DFT results

CaCu₂Si (101̄0) (space group R3̄m), thickness t = 5.9 Å / PET-OMAD-S (machine-learned potential) / γ_surf: 1.5 J/m²
InTiF5 (space group Imm2), (010) surface, 13.4 Å film / HSE06 / ionization potential (IP): 7.1 eV
CrW (001) (space group P4/nmm), thickness t = 12.0 Å / MS-PBEl (remark: doubtful: it includes the strain energy of another functional's geometry) / γ_surf: 4.0 J/m²
Ge₄LaNi₂Y (space group Amm2) / HSE06 / density of states within about 0.2 eV of the Fermi energy: 0.344 states/eV per atom
γ′-Fe₃NNi / PET-OMat-S (machine-learned potential) / compression modulus: 129 GPa
Hf4SnGe (space group P4/mcc), neutral Hf vacancy, 24-atom cell / r2SCAN / average outward displacement of the defect's nearest neighbors: -0.171 Å / maximum atomic displacement in the host lattice: 0.278 Å
Pb7SeTe6 (space group P-1), neutral Pb vacancy (site 1 of 4), 28-atom cell / TASK / computed widest DOS gap near the Fermi level EF: 1.797 eV / computed HOMO-LUMO energy gap ΔEHL: 0.000 eV
Ag₂HgSe₃SiTe (010) (space group Cm), thickness t = 8.3 Å / HSE06 / CBM depth below vacuum: 4.1 eV
Br₂FGeRb (space group P2₁/m), neutral V_{Br}, 40 atoms/cell / r2SCAN+D3(BJ) / net spin magnetisation per cell: 1 μ_B
Pb7S5SeTe (space group Imm2), neutral Pb vacancy (site 2 of 7), 28-atom cell, from the pure elements / HSE06 (remark: doubtful: it includes the strain energy of another functional's geometry) / defect formation enthalpy ΔHf: 2.5 eV
AlCuIrTi (space group F4̄3m) / HISS+SOC / computed electronic band gap: 0.0 eV
Sr3SiCl2 (space group C2/m), Se substituting for Cl, 1 in 10 / PBEsol / computed HOMO-LUMO energy gap ΔEHL: 0.000 eV